Calculated properties

strontium and niobium co-doped Hf0.5Zr0.5O2, antipolar orthorhombic phase (Pbca), at 6.25% and 12.5% of cation sites, respectively, stress-free, one quasi-random Hf13Zr13Nb4Sr2O64 cell
functional: HSE06 on r2SCAN+rVV10 geometries
remark: not checked against measurements
calculated E_gap (counting any defect levels): 4.0 eV

Ag-doped polar orthorhombic HfO2 (Pca2₁) with Ag on 6.25% of cation sites and charge-compensating vacancies on 4.69% of O sites, stress-free, one quasi-random Hf30Ag2O61 cell, lowest unconstrained path found for polarization reversal in 32 formula units
functional: HSE06 on r2SCAN+rVV10 geometries
calculated E_gap (at the transition state): 4.2 eV

AlN in the zinc blende structure with silicon occupying 8.33% of the cation sites and carbon 8.33% of the anion sites, stress-free, one quasi-random Al44Si4C4N44 cell
functional: HSE06 on r2SCAN+rVV10 geometries
remark: this method missed its lab check
calculated E_gap (counting any defect levels): 3.4 eV

polar orthorhombic (Pca21) HfO2 with Se on 1.56% of the anion sites, stress-free, Hf32O63Se cell
functional: r2SCAN+rVV10
remark: not checked against measurements
calculated E_gap (counting any defect levels): 3.7 eV